Calculated properties

With r2SCAN, we obtain for Zr8Zn7Cu (Fd-3m) (far pair) a minimum Cu–Cu separation of 5.744 Å.